Simulation summary

[DD-RSH-CAM] magnesium zinc selenide (MgZn3Se4) (P-43m), Ru interstitial defect (Ru_i), chemically ordered alloy: closest ruthenium–selenium distance, charge state +2 = 2.68 Å, closest ruthenium–zinc distance, charge state +1 = 2.66 Å, closest ruthenium–zinc distance, charge state 0 = 2.58 Å